Computed values

Calculations on ScVC2 in P63/mmc with r2SCAN yield a mass per unit volume of 4.69 g cm⁻³, an E_coh per atom of 6.63 eV atom⁻¹ and a DOS at EF of 0.32 per eV per atom.